crystal; symmetry; functional; mass density [g cm⁻³]; formation energy with respect to competing phases [meV/atom]; cohesive energy [eV atom⁻¹]; density of states at the Fermi energy [per eV per atom]
tetragonal Rb8Fe2Au7As2; I4/mmm; DFT (r2SCAN); 6.52; 94; 2.69; 0.10